DFT results

| compound | symmetry | system | functional | result |
|---|---|---|---|---|
| SrAu2S2 | I41/amd | S vacancy | r2SCAN+rVV10 with HSE06 band edges | charge-state transition level (+2/+1) referenced to the VBM 0.09 eV; charge-state transition level (+2/+1) under the CBM 2.34 eV; charge-state transition level (+1/0) referenced to the VBM 0.20 eV; charge-state transition level (+1/0) under the CBM 2.23 eV; charge-state transition level (0/-2) referenced to the VBM 2.02 eV; charge-state transition level (0/-2) under the CBM 0.41 eV |
| calcium-ferrite-type CaGa2O4 | Pnma | (100) surface, ending in Ca over O, from the bulk band edges | HSE06 hybrid DFT | valence band maximum below the vacuum level 6.02 eV |